DFT results

r2SCAN+rVV10 predicts that Li₂PrZnSb₂ (P3m1, No. 156) has a volume of 22.0 Å³ per atom.
DFT (r2SCAN) gives NiCrO(PO₄) (Pnma, No. 62) a magnetic moment of 0.12 μB per atom.